First-principles data

## diamond cubic Si (space group No. 227), interstitial Fe (Fe_i), charge 0, spin 1, about Td symmetry, nucleus: Si with 4 Si at 2.35 to 2.36 Å, 4.52 Å from the atom with the most spin, mean of 12 alike
DFT-HSE06 results
N↑ − N↓ in the atom's Voronoi cell: 0.000 electrons
p-projected spin magnetization within the atom's PAW sphere: 0.002 electrons
N_d↑ − N_d↓ in the atom's PAW sphere: -0.001 electrons

## α-quartz SiO2, P–vacancy complex (P_Si–Va_Si), charge 0, spin 1/2, about C1 symmetry, nucleus: P with 4 O at 1.45 to 1.58 Å, part of the defect, 3.87 Å from the atom with the most spin
r²SCAN on HSE06 geometries results
N↑ − N↓ in the atom's Voronoi cell: 0.000 electrons

## zircon-type HfSiO4, vacant Hf site (Va_Hf), charge -1, spin 1/2, about C1 symmetry, nucleus: Si with 4 O at 1.58 to 1.66 Å, 3.24 Å from the atom with the most spin
DD-PBE0 on HSE06 geometries results
remark: this charge is never the stable one
N↑ − N↓ in the atom's Voronoi cell: -0.001 electrons

## 4H-SiC (space group P63mc), N on C's site next to interstitial H, 4H polytype, charge +1, spin 1/2, on the quasi-cubic site of C, about Cs symmetry, nucleus: Si with 4 C at 1.88 to 1.90 Å, 3.94 Å from the atom with the most spin, mean of 2 alike
PBEsol on HSE06 geometries results
remark: this charge is never the stable one
N↑ − N↓ in the atom's Voronoi cell: 0.021 electrons

## wurtzite ZnO (space group No. 186), Cu–F complex (Cu_Zn–F_O), charge +1, spin 1/2, about Cs symmetry, nucleus: F with 3 Zn at 2.10 to 2.12 Å, part of the defect, 2.48 Å from the atom with the most spin
PBEsol on HSE06 geometries results
N↑ − N↓ in the atom's Voronoi cell: -0.001 electrons

## β-Si3N4 (space group No. 176), Al–O complex (Al_Si–O_i), charge +1, spin 1, about C1 symmetry, nucleus: Si with 4 N at 1.72 to 1.74 Å, 3.49 Å from the atom with the most spin
DFT-HSE06 results
N↑ − N↓ in the atom's Voronoi cell: 0.005 electrons
local s-channel spin population (PAW-sphere projection): -0.002 electrons
p-projected spin magnetization within the atom's PAW sphere: -0.004 electrons
N_d↑ − N_d↓ in the atom's PAW sphere: 0.006 electrons

## zincblende Si0.5Ge0.5 (space group No. 216), C–vacancy complex (C_Si–Va_Si), an ordered alloy, charge +1, spin 1/2, about Cs symmetry, nucleus: Ge with 1 C at 2.08 Å and 3 Si at 2.44 Å, 3.41 Å from the atom with the most spin
PBEsol on HSE06 geometries results
remark: sensitive to the k-mesh
N↑ − N↓ in the atom's Voronoi cell: 0.016 electrons

## baddeleyite-type HfO2, F–H complex (F_O–H_i), charge +1, spin 1/2, on the O site with 3 Hf at a mean 2.08 Å, about C1 symmetry, nucleus: Hf with 7 O at 2.10 to 2.23 Å and 1 H at 2.34 Å, with the most spin
DFT-HSE06 results
remark: this charge is never the stable one
N↑ − N↓ in the atom's Voronoi cell: 0.301 electrons
local s-channel spin population (PAW-sphere projection): 0.002 electrons
p-projected spin magnetization within the atom's PAW sphere: 0.003 electrons
N_d↑ − N_d↓ in the atom's PAW sphere: 0.262 electrons

## cassiterite (SnO2), N atom occupying an O lattice site (N_O), charge +2, spin 1/2, about C1 symmetry, nucleus: Sn with 5 O at 1.94 to 2.44 Å and 1 N at 2.06 Å, 2.06 Å from the atom with the most spin
PBEsol on HSE06 geometries results
remark: this charge is never the stable one
N↑ − N↓ in the atom's Voronoi cell: -0.004 electrons

## α-Al2O3 (space group R-3c), P on Al's site, charge -1, spin 1/2, about C3 symmetry, nucleus: P with 3 O at 1.88 to 1.90 Å, part of the defect and with the most spin
r²SCAN on HSE06 geometries results
N↑ − N↓ in the atom's Voronoi cell: 0.667 electrons

## sinoite (Si2N2O), Fe atom occupying a Si lattice site (Fe_Si), charge 0, spin 2, about C1 symmetry, nucleus: Si with 1 O at 1.62 Å and 3 N at 1.70 to 1.73 Å, 3.11 Å from the atom with the most spin
DD-PBE0 on HSE06 geometries results
N↑ − N↓ in the atom's Voronoi cell: 0.016 electrons

## β-Ga2O3, F–vacancy complex (F_O–Va_Ga), charge +1, spin 3/2, on the Ga site with 4 O at a mean 1.84 Å and the O site with 3 Ga at a mean 1.91 Å, about Cs symmetry, nucleus: F with 2 Ga at 1.96 Å, part of the defect, 3.06 Å from the atom with the most spin
r²SCAN on HSE06 geometries results
remark: the ground state is unsure
N↑ − N↓ in the atom's Voronoi cell: 0.003 electrons

## hexagonal La2O3 (space group No. 164), lanthanum–oxygen divacancy (Va_La–Va_O), charge -2, spin 1/2, on the O site with 4 La at a mean 2.39 Å, about Cs symmetry, nucleus: La with 7 O at 2.35 to 2.71 Å, 3.95 Å from the atom with the most spin, mean of 2 alike
PBEsol on HSE06 geometries results
N↑ − N↓ in the atom's Voronoi cell: 0.002 electrons